DFT results

[r²SCAN+rVV10] MgCd2Te3 (space group No. 9), neutral missing tellurium atom (V_Te): change of the net moment by a vacancy = 0.00 μB
[r²SCANh] BaCaLaBiO6 (space group No. 67), spin polarization neglected: formation energy = -2.61 eV per atom
[the study of a defect in HSE06 (with r²SCAN+rVV10's lattice and size correction)] MgBeTe2 (space group No. 122), vanadium-for-magnesium substitution: defect's donor level by HSE06, below the conduction-band bottom = 2.24 eV, defect's acceptor level by HSE06, above the valence-band top = 2.50 eV, defect's deepest level by HSE06, from the nearer band edge = 0.61 eV
[r²SCAN] BaHo2O4 (space group Pnma): formation energy = -3.64 eV per atom
[HSE] Sc4C3 (space group No. 220): calculated least direct gap = 0.97 eV
[DD-r²SCANH with spin-orbit coupling] chalcopyrite LiGaTe2: excess of the least direct gap over the band gap by DD-r2SCANH = 0.19 eV
[r²SCAN] ZnInAlTe4 (space group No. 82): bulk modulus = 31 GPa
[RPBE] Li2CuP(0001) surface (space group No. 194) (remark: on (0001), next to Cu, Li and P): barrier to splitting adsorbed N2 in RPBE = 3.97 eV, barrier to splitting gaseous N2 in RPBE = 3.81 eV, energy of N2's fragments side by side in RPBE = 2.29 eV, transition-state energy for splitting N2 in RPBE = 3.808 eV
[r²SCAN] AgMg2InTe4(101) surface (space group No. 121): surface energy = 0.39 J/m²
[r²SCAN] Sc2SnTe4 (space group No. 166): shear modulus = 14 GPa, Young's modulus = 36 GPa
[revTPSS] Pt2Au (space group No. 164), interstitial carbon atom (C_i): change of the cell's net moment with one C atom added = 0.00 μB
[r²SCAN] HfZr2N (space group No. 36), dilute Mn impurity: heat of solution of Mn = 0.86 eV, heat of solution of Mn at saturation = 1.12 eV, change of volume by one atom of Mn = -5.5 Å³
[r²SCAN] V7Zn (space group R-3m): shear modulus = 54 GPa, Young's modulus = 144 GPa
[r²SCAN+U] RhMo7(P2O7)8 (space group P-1): bulk modulus = 64 GPa
[r²SCAN] ScWSi (space group No. 62): surface energy of the lowest termination of the easiest face = 1.69 J/m²
[r²SCAN] Fe31Pd32Sb (space group No. 139): formation energy = -0.12 eV per atom